crystal; space group; method; crystallographic density Dx [g/cm3]; decomposition energy ΔEd (compound minus competing phases) [meV atom⁻¹]; cohesive energy of the solid [eV atom⁻¹]
manganese titanium sulfide MnTi2S6; P-3m1, no. 164; r2SCAN+rVV10; 3.35; 0; 4.80